Calculations on LaMg2Si2 [I4/mmm] with WC (remark: doubtful: it includes the strain energy of another functional's geometry) yield a formation energy of -0.48 eV/atom.